DFT results

At the r2SCAN level, Cd2P2O7 in C2/m, #12 (fixed Co2P2O7 cell) shows an average nearest-neighbor distance of 1.609 Å and a ⟨dNN⟩ (Cd site, 6-fold coordination) of 2.176 Å. At the r2SCAN level, InBiO2 in P63/mmc (-3.6% biaxial strain in the (11-20) plane, other dimensions held) shows an average nearest-neighbor distance of 2.182 Å, a d_min(In–first shell) of 2.146 Å and a d_max from In to its first coordination shell of 2.175 Å. According to r2SCAN, Cu3Au-type PtNi3 (under biaxial strain of +2% in the (110) plane, other dimensions fixed) has an average nearest-neighbor distance of 2.562 Å, a d_min(Pt–first shell) of 2.562 Å and a d_max from Pt to its first coordination shell of 2.613 Å. According to PBEsol, Y3SiC in Pm-3m (on the lattice of Sc3SiC) has an average nearest-neighbor distance of 2.372 Å and a ⟨dNN⟩ (Y site, 2-fold coordination) of 2.190 Å. According to r2SCAN, CaZn4Se4Te in Imm2 (+1.5% shear strain between [100] and [010]) has an average nearest-neighbor distance of 2.529 Å, a d_min(Ca–first shell) of 2.798 Å and a d_max from Ca to its first coordination shell of 2.800 Å. At the r2SCAN level, TiGeO4 in Cmmm (on the lattice of HfGeO4) shows an average nearest-neighbor distance of 1.970 Å and a ⟨dNN⟩ (Ti site, 6-fold coordination) of 2.013 Å. At the r2SCAN level, PtPbSe in Pca21, #29 (fixed PtSnSe cell) shows an average nearest-neighbor distance of 2.584 Å and a ⟨dNN⟩ (Pb site, 4-fold coordination) of 2.716 Å. According to r2SCAN, CoGaS in Pmn21 (on the lattice of IrGaS) has an average nearest-neighbor distance of 2.287 Å and a ⟨dNN⟩ (Co site, 8-fold coordination) of 2.552 Å. At the HSE06 level, Ba5Sb2OTe in P4/mmm, #123 (fixed Ba5Sb2OSe cell) shows an average nearest-neighbor distance of 3.100 Å and a ⟨dNN⟩ (Te site, 2-fold coordination) of 3.283 Å. At the r2SCAN level, Cu2GeTe3 in Imm2, #44 (-2.25% uniaxial deformation along [001], cell otherwise fixed) shows an average nearest-neighbor distance of 2.547 Å, a d_min(Ge–first shell) of 2.601 Å and a d_max from Ge to its first coordination shell of 2.691 Å. According to r2SCAN, Ca2HfSnO6 in C2/m, #12 (fixed Sr2HfSnO6 cell) has an average nearest-neighbor distance of 2.160 Å and a ⟨dNN⟩ (Ca site, 5-fold coordination) of 2.476 Å. According to r2SCAN, SrAl2S4 in Cccm, #66 (fixed SrAl2Se4 cell) has an average nearest-neighbor distance of 2.440 Å and a ⟨dNN⟩ (S site, 2-fold coordination) of 2.299 Å. At the r2SCAN level, Cu2ZnSnSe3Te in Cm, #8 (under biaxial strain of +2.4% in the (001) plane, other dimensions fixed) shows an average nearest-neighbor distance of 2.501 Å, a d_min(Zn–first shell) of 2.519 Å and a d_max from Zn to its first coordination shell of 2.682 Å. At the r²SCAN+rVV10 level, GeClI in Pnma, #62 (fixed SnClI cell) shows an average nearest-neighbor distance of 2.504 Å and a Ge-site bond distance averaged over the first neighbor shell of 2.311 Å. According to r2SCAN, InGaZnO4 in R3m (+1.5% uniaxial strain along [1-100], other dimensions held) has an average nearest-neighbor distance of 1.989 Å, a d_min(O–first shell) of 1.924 Å and a d_max from O to its first coordination shell of 2.211 Å. At the r2SCAN level, Al4CO4 in Cmc21, #36 (under biaxial strain of +1% in the (001) plane, other dimensions fixed) shows an average nearest-neighbor distance of 1.809 Å, a d_min(C–first shell) of 1.911 Å and a d_max from C to its first coordination shell of 1.969 Å.